Calculated properties

| Crystal | Theory | Remark | Molar enthalpy of reaction, Δ_rH_m, at 298 K [kJ mol⁻¹] | ΔG_r at 298 K and 1 bar [kJ mol⁻¹] | ΔG_r at 500 K and 1 bar [kJ mol⁻¹] | ΔG_r at 700 K and 1 bar [kJ mol⁻¹] |
|---|---|---|---|---|---|---|
| gas-phase reaction Ti(NMe2)3(NEt2) → TiH(NMe2)3 + EtN=CHMe | ωB97M-V//PBE0-D3(BJ) | not checked against measurements | 162.9 | 110 | 71 | 31 |